AgIn2 (I41/amd, tetragonal)
functional: r²SCAN
unscreened Drude plasma energy: 7.20 eV
minimum Drude plasma frequency over polarization directions: 6.08 eV
lowest plasmon energy: 11.03 eV
−ε1/ε2 at 633 nm: 1.6
solar-weighted absorptance of an optically thick sample: 17 %
visible light transmission (VLT) through a 10 nm film: 18 %

TaNb12Au3 (Pmmm, orthorhombic)
functional: r²SCAN
unscreened Drude plasma energy: 2.40 eV
minimum Drude plasma frequency over polarization directions: 2.22 eV
lowest plasmon energy: 20.54 eV
−ε1/ε2 at 633 nm: 0.28
solar-weighted absorptance of an optically thick sample: 32 %
visible light transmission (VLT) through a 10 nm film: 15 %

FeAuAl2 (P4/mmm)
functional: r²SCAN
unscreened Drude plasma energy: 4.99 eV
minimum Drude plasma frequency over polarization directions: 3.84 eV
lowest plasmon energy: 18.42 eV
−ε1/ε2 at 633 nm: 0.08
solar-weighted absorptance of an optically thick sample: 42 %
visible light transmission (VLT) through a 10 nm film: 27 %

MgAg4Ga2 (Fddd, orthorhombic)
functional: r²SCAN
unscreened Drude plasma energy: 5.30 eV
minimum Drude plasma frequency over polarization directions: 4.93 eV
lowest plasmon energy: 9.65 eV
−ε1/ε2 at 633 nm: 0.73
solar-weighted absorptance of an optically thick sample: 26 %
visible light transmission (VLT) through a 10 nm film: 17 %

CoCuSb (P4/nmm, tetragonal)
functional: r²SCAN
unscreened Drude plasma energy: 4.90 eV
minimum Drude plasma frequency over polarization directions: 4.15 eV
lowest plasmon energy: 15.66 eV
solar-weighted absorptance of an optically thick sample: 45 %
visible light transmission (VLT) through a 10 nm film: 28 %
hyperbolic window width: 0.00 eV

AuSi (C2/m, monoclinic)
functional: r²SCAN
unscreened Drude plasma energy: 4.59 eV
minimum Drude plasma frequency over polarization directions: 3.17 eV
lowest plasmon energy: 15.70 eV
solar-weighted absorptance of an optically thick sample: 52 %
visible light transmission (VLT) through a 10 nm film: 25 %
hyperbolic window width: 0.00 eV

BaCuAlGe2 (I-4m2)
functional: r²SCAN
unscreened Drude plasma energy: 2.82 eV
minimum Drude plasma frequency over polarization directions: 2.47 eV
lowest plasmon energy: 13.07 eV
solar-weighted absorptance of an optically thick sample: 47 %
visible light transmission (VLT) through a 10 nm film: 24 %
hyperbolic window width: 0.00 eV

Zr3Co2Au3 (P-62m, hexagonal)
functional: r²SCAN
unscreened Drude plasma energy: 2.97 eV
minimum Drude plasma frequency over polarization directions: 2.68 eV
lowest plasmon energy: 13.34 eV
−ε1/ε2 at 633 nm: 0.07
solar-weighted absorptance of an optically thick sample: 43 %
visible light transmission (VLT) through a 10 nm film: 23 %

Sr2PtSb2 (C2/m)
functional: r2SCAN+rVV10
unscreened Drude plasma energy: 2.37 eV
minimum Drude plasma frequency over polarization directions: 1.59 eV
lowest plasmon energy: 12.43 eV
solar-weighted absorptance of an optically thick sample: 59 %
visible light transmission (VLT) through a 10 nm film: 35 %
hyperbolic window width: 0.32 eV

Nb2Ru3Zn2 (C2/m)
functional: r²SCAN
unscreened Drude plasma energy: 3.14 eV
minimum Drude plasma frequency over polarization directions: 2.77 eV
lowest plasmon energy: 13.42 eV
solar-weighted absorptance of an optically thick sample: 43 %
visible light transmission (VLT) through a 10 nm film: 13 %
hyperbolic window width: 0.00 eV

LuNiPb (P-62m, hexagonal)
functional: r²SCAN
unscreened Drude plasma energy: 3.25 eV
minimum Drude plasma frequency over polarization directions: 1.70 eV
lowest plasmon energy: 13.99 eV
solar-weighted absorptance of an optically thick sample: 43 %
visible light transmission (VLT) through a 10 nm film: 25 %
hyperbolic window width: 0.09 eV

Pd8Se (P-62m, hexagonal)
functional: r²SCAN
unscreened Drude plasma energy: 2.91 eV
minimum Drude plasma frequency over polarization directions: 2.21 eV
−ε1/ε2 at 633 nm: 0.57
solar-weighted absorptance of an optically thick sample: 30 %
visible light transmission (VLT) through a 10 nm film: 22 %
hyperbolic window width: 0.00 eV

Sr2Rh12Si7 (P-6, hexagonal)
functional: r²SCAN
unscreened Drude plasma energy: 2.05 eV
minimum Drude plasma frequency over polarization directions: 1.74 eV
lowest plasmon energy: 17.68 eV
−ε1/ε2 at 633 nm: 0.08
solar-weighted absorptance of an optically thick sample: 42 %
visible light transmission (VLT) through a 10 nm film: 23 %

Ca3Zn3Ga8 (Immm, orthorhombic)
functional: r²SCAN
unscreened Drude plasma energy: 4.32 eV
minimum Drude plasma frequency over polarization directions: 3.45 eV
lowest plasmon energy: 13.48 eV
−ε1/ε2 at 633 nm: 0.02
solar-weighted absorptance of an optically thick sample: 35 %
visible light transmission (VLT) through a 10 nm film: 14 %

LaSn2Ge (P4/mmm, tetragonal)
functional: r²SCAN
unscreened Drude plasma energy: 6.94 eV
minimum Drude plasma frequency over polarization directions: 6.73 eV
lowest plasmon energy: 14.00 eV
−ε1/ε2 at 633 nm: 0.70
solar-weighted absorptance of an optically thick sample: 25 %
visible light transmission (VLT) through a 10 nm film: 19 %

YbNiSi2 (Cmcm)
functional: r²SCAN
unscreened Drude plasma energy: 4.27 eV
minimum Drude plasma frequency over polarization directions: 3.34 eV
lowest plasmon energy: 17.21 eV
solar-weighted absorptance of an optically thick sample: 44 %
visible light transmission (VLT) through a 10 nm film: 36 %
hyperbolic window width: 0.00 eV

La2Ni6AlSi (C2/m, monoclinic)
functional: r²SCAN
unscreened Drude plasma energy: 2.65 eV
minimum Drude plasma frequency over polarization directions: 2.44 eV
lowest plasmon energy: 12.91 eV
−ε1/ε2 at 633 nm: 0.45
solar-weighted absorptance of an optically thick sample: 39 %
visible light transmission (VLT) through a 10 nm film: 26 %

Sr3In8Al3 (Immm, orthorhombic)
functional: r²SCAN
unscreened Drude plasma energy: 4.53 eV
minimum Drude plasma frequency over polarization directions: 3.75 eV
lowest plasmon energy: 11.39 eV
−ε1/ε2 at 633 nm: 0.35
solar-weighted absorptance of an optically thick sample: 30 %
visible light transmission (VLT) through a 10 nm film: 15 %

Zr4ZnSb (P4/mcc, tetragonal)
functional: r²SCAN
unscreened Drude plasma energy: 3.02 eV
minimum Drude plasma frequency over polarization directions: 2.86 eV
lowest plasmon energy: 16.24 eV
solar-weighted absorptance of an optically thick sample: 43 %
visible light transmission (VLT) through a 10 nm film: 24 %
hyperbolic window width: 0.00 eV

La6As3Te2Se (C2/m, monoclinic)
functional: r2SCAN+rVV10
unscreened Drude plasma energy: 3.48 eV
minimum Drude plasma frequency over polarization directions: 3.21 eV
lowest plasmon energy: 1.41 eV
spectral width of the transmission window above the plasmon: 0.44 eV
solar-weighted absorptance of an optically thick sample: 62 %
visible light transmission (VLT) through a 10 nm film: 63 %

Sc4Se3S (Cmmm)
functional: r²SCAN
unscreened Drude plasma energy: 3.59 eV
minimum Drude plasma frequency over polarization directions: 2.92 eV
lowest plasmon energy: 2.56 eV
spectral width of the transmission window above the plasmon: 0.00 eV
−ε1/ε2 at 633 nm: 0.91
solar-weighted absorptance of an optically thick sample: 44 %

Ti4WC5 (R-3m, rhombohedral)
functional: r²SCAN
unscreened Drude plasma energy: 3.99 eV
minimum Drude plasma frequency over polarization directions: 3.81 eV
lowest plasmon energy: 12.50 eV
solar-weighted absorptance of an optically thick sample: 48 %
visible light transmission (VLT) through a 10 nm film: 31 %
hyperbolic window width: 0.00 eV

Sc3PtN (Pnma, orthorhombic)
functional: r²SCAN
unscreened Drude plasma energy: 2.13 eV
minimum Drude plasma frequency over polarization directions: 1.97 eV
lowest plasmon energy: 12.13 eV
solar-weighted absorptance of an optically thick sample: 55 %
visible light transmission (VLT) through a 10 nm film: 46 %
hyperbolic window width: 0.00 eV

Y2IrAu3Ga4 (P-4m2, tetragonal)
functional: r²SCAN
unscreened Drude plasma energy: 4.65 eV
minimum Drude plasma frequency over polarization directions: 4.55 eV
lowest plasmon energy: 14.20 eV
−ε1/ε2 at 633 nm: 0.22
solar-weighted absorptance of an optically thick sample: 40 %
visible light transmission (VLT) through a 10 nm film: 29 %